Q: What does rSCAN give for MgZnO2 (P3m1, No. 156)?
A: The hole mass (harmonic mean over directions) is 0.961 m_e.

Q: What does DFT-PBE give for Mg2ZrTiO6 (Amm2, No. 38) (remark: doubtful)?
A: The hole mass (harmonic mean over directions) is 1.610 m_e.

Task: estimate the PBE+D3(BJ) result for Sn2ZrS3Se3 (P3m1, No. 156).
Answer: hole mass (harmonic mean over directions) 0.826 m_e

Q: What does DFT-PBE give for K2CuAs (Cmcm, No. 63)?
A: The hole mass (harmonic mean over directions) is 1.675 m_e.

Q: What does DFT-PBE give for InGaAl2O6 (R3, No. 146)?
A: The hole mass (harmonic mean over directions) is 1.855 m_e.

Task: estimate the DFT-PBEsol result for TiGe3O6 (P4/mmm) (remark: doubtful).
Answer: hole mass (harmonic mean over directions) 1.520 m_e

Q: What does DFT-PBEsol give for SrC2N2Se2 (C2/c, No. 15) (keeping the SrC2N2S2 lattice)?
A: The hole mass (harmonic mean over directions) is 1.284 m_e.

Q: What does DFT (r2SCAN) give for NaSb (P2_1/c, No. 14)?
A: The hole mass (harmonic mean over directions) is 0.691 m_e.

Task: estimate the DFT-PBEsol result for ScGaO3 (P63/mmc).
Answer: hole mass (harmonic mean over directions) 1.070 m_e

Q: What does DFT-PBE give for LuScSi2O7 (C2, No. 5) (remark: doubtful)?
A: The hole mass (harmonic mean over directions) is 3.053 m_e.

Task: estimate the DFT (r2SCAN) result for La2TaNbO8 (P2).
Answer: hole mass (harmonic mean over directions) 1.932 m_e

Task: estimate the DFT-PBE result for NaLiMn2O4 (P2/m, No. 10) (remark: doubtful).
Answer: hole mass (harmonic mean over directions) 2.224 m_e

Q: What does DFT-PBE give for SiGeC14 (Imm2, No. 44)?
A: The hole mass (harmonic mean over directions) is 0.530 m_e.

Task: estimate the RPBE result for tetragonal Ruddlesden-Popper Sr3Hf2O7 (I4/mmm, No. 139).
Answer: hole mass (harmonic mean over directions) 1.422 m_e

Task: estimate the WC result for CdZnAl4O8 (F-43m) (at 20 GPa).
Answer: hole mass (harmonic mean over directions) 0.927 m_e

Task: estimate the DFT-PBEsol result for a sheet of InTe (indium monotelluride) (biaxial in-plane strain ε = +1%).
Answer: hole mass (harmonic mean over directions) 3.161 m_e, energy relative to the unstrained cell 0.930 meV/atom and mean in-plane stress, positive in tension 0.567 N/m